Simulation summary

PBEsol+DMFT predicts that strontium zirconium titanium oxide (Sr₂ZrTiO₆) in Pm has a largest local d moment surviving at long times in the paramagnet of 0.047 μB and a highest instantaneous on-site magnetic moment of the d electrons of 1.200 μB.
PBEsol predicts that AlInBAs₃ in Cm (remark: doubtful: the gap is so narrow that the bands may be inverted) has an effective mass of electrons of 0.31 m_0.
MACE-MPA-0 (machine-learned potential) gives ZrNa₂RbKS₃Se in Cm a maximum phonon frequency at Γ (simulation cell) of 364.8 1/cm.
r2SCAN predicts that CaPd3B in P4mm has a mean atomic volume of 16 Å³/atom.
r2SCAN predicts that BiBaAsO₆ in P312 has a frequency of the lowest Γ-point optical mode (negative values denote imaginary frequencies) of 90.53 1/cm, a ⟨ε_∞⟩ of 3.812, a mean long-wavelength refractive index of 1.952 and a signed birefringence (n_ε − n_ω) of -0.281.
OFR2 gives the Sr-Y-Al compound SrYAl₄ in F4̄3m (-1% equibiaxial strain in (110)) a density of electronic states g(E) within roughly 0.2 eV on either side of the Fermi level of 0.565 states/eV per atom, an energy difference ΔE with respect to the unstrained lattice of 2.267 meV/atom and a mean biaxial stress (tension positive) of -1.565 GPa.
PBEsol gives Ru2RhNi in P2/m an electrical resistivity at 300 K of 13 micro-ohm cm.
HSE06 gives the Y-Zn-Sn compound YZnSn₂ in P4/nmm (-0.5% equibiaxial strain in (001)) a density of electronic states g(E) within roughly 0.2 eV on either side of the Fermi level of 0.362 states/eV per atom, an energy difference ΔE with respect to the unstrained lattice of 0.455 meV/atom and a mean biaxial stress (tension positive) of -0.551 GPa.
LDA gives the Mo-Ni compound Mo₃Ni in Pm3̄n (lattice parameters set to Ta₃Ni values) a net spin moment of 0.0 μB per atom.
PBEsol predicts that hexagonal GaInO₃ in P6₃/mmc (remark: doubtful: the differences between the cells may be largely numerical noise or rounding) has a low-frequency dielectric constant of 13.
HISS gives PtPdSi4 in P4/mmm (at 10 GPa) a mean atomic volume of 15 Å³/atom.
PET-OMAD-S (machine-learned potential) gives calcium magnesium rhodium nitride (CaMgRh₂N₂) in P4/mmm an elastic stiffness constant C11 of 179.3 GPa, an elastic stiffness constant C12 of 15.83 GPa, an elastic stiffness constant C13 of 100.8 GPa, an elastic stiffness constant C33 of 559.9 GPa and an elastic stiffness constant C44 of 49.46 GPa.
r2SCAN predicts that the Ni-Pd-Ag compound NiPd₅Ag₂ in P2/m has a net spin moment of 0.3 μB per atom.
r2SCAN gives tantalum phosphide (Ta₂P₃) in P6̄m2 an electrical resistivity at 300 K of 105 micro-ohm cm.
SCAN+rVV10 gives TaGeSe₂ in P6̄m2 a density of electronic states g(E) within roughly 0.2 eV on either side of the Fermi level of 0.410 states/eV per atom and a mean Fermi velocity ⟨v_F⟩ of 4.618 10⁵ m/s.
PET-OMAD-S (machine-learned potential) gives CrB-type YGe in Cmcm (+0.8% equibiaxial strain in (001)) an energy difference ΔE with respect to the unstrained lattice of 1.346 meV/atom and a mean biaxial stress (tension positive) of 1.210 GPa.